Crystal & Symmetry & Method & Result \\
\hline
Ca$_{2}$PaPuN$_{4}$ & P2/m & r²SCAN & mean net atomic charge of Ca from Bader analysis 1.45 e; mean net atomic charge of Pa from Bader analysis 2.42 e; mean net atomic charge of Pu from Bader analysis 1.81 e; mean net atomic charge of N from Bader analysis -1.78 e \\
La$_{5}$Cu$_{2}$Zn & I4/mcm & r²SCAN & modulus of rigidity 14.3 GPa; modulus of elasticity in tension 38.2 GPa; Poisson coefficient 0.34; calculated density 6.63 g/cm³; incompressibility K 38.8 GPa; elastic anisotropy (universal index) 0.18 \\
LaPd$_{6}$Ga$_{4}$ & P$\bar{6}$m2 & r²SCAN & mean Bader atomic volume of lanthanum 21.2 Å^3; mean Bader atomic volume of palladium 18.2 Å^3; mean Bader atomic volume of gallium 13.2 Å^3 \\
Mn3Fe2Sn(PO4)6 & P1 & r2SCAN+U & atomic volume 12.2 Å3/atom \\
La$_{6}$Au$_{5}$Ge & Immm & r²SCAN & resistivity–mean free path product along the worst axis 23.8 ×10⁻¹⁶ Ω m² \\
RbAg2AuSe2 & Pnnm & r2SCAN+rVV10 & atomic volume 26.7 Å3/atom \\
La$_{2}$Pd$_{3}$GaSi$_{4}$ & P$\bar{4}$m2 & r²SCAN & La 5d orbital occupancy per atom 2.3; DOS-weighted average of E − E$_{F}$ over occupied La 5d states -2.74 eV; La 4f orbital occupancy per atom 0.2; DOS-weighted average of E − E$_{F}$ over occupied La 4f states -2.00 eV; Pd 4d orbital occupancy per atom 9.2; DOS-weighted average of E − E$_{F}$ over occupied Pd 4d states -4.11 eV \\
Y$_{3}$Fe & Pnma & r²SCAN & largest sphere-integrated spin magnetic moment 2.44 μ_B; altermagnetic stabilisation energy, min E$_{other}$ − min E$_{AM}$ -32 meV per magnetic atom \\
Zn$_{5}$SeS$_{4}$ & I$\bar{4}$m2 & GW (G₀W₀@r2SCAN) & calculated minimum direct band gap 3.36 eV; renormalisation factor Z at the valence-band maximum 0.79; quasiparticle weight at the conduction band minimum 0.81; calculated band gap with SOC 3.30 eV; calculated direct gap E$_{g}$,dir with spin-orbit coupling included 3.30 eV \\
(H$_{3}$O)F & Pnma & r2SCAN+rVV10 & m$_{h}$* (∥ c) 4.2 m_e; effective hole mass parallel to b 5.3 m_e; a-axis hole effective mass 10 m_e \\
C16H26B2N2O8 & P1 & r2SCAN+rVV10 & single-crystal elastic constant C11 30.3 GPa; single-crystal elastic constant C12 7.2 GPa; single-crystal elastic constant C13 23.7 GPa; single-crystal elastic constant C22 18.5 GPa; single-crystal elastic constant C23 9.8 GPa; single-crystal elastic constant C33 42.0 GPa \\
BaLaZrN$_{3}$ & P2$_{1}$/m & r2SCAN shifted to the HSE06 gap & n$_{∞}$ 2.74; ε$_{∞}$ 7.53; n(589 nm) 3.16; double refraction at long wavelengths 0.074; Δn at 589 nm 0.244; E$_{onset}$ (direct absorption, α = 1/μm) 1.94 eV \\